TiSi2 [#70], V impurity, chemical potentials bounded by the elemental phases or spontaneous vacancy formation, competing compounds not considered by RPBE on r2SCAN geometries (remark: not checked against measurements) => activation energy for interstitial diffusion at equilibrium under Ti-rich conditions, referenced to the most stable site 2.84 eV, activation energy for interstitial diffusion at equilibrium under Si-rich conditions, referenced to the most stable site 4.39 eV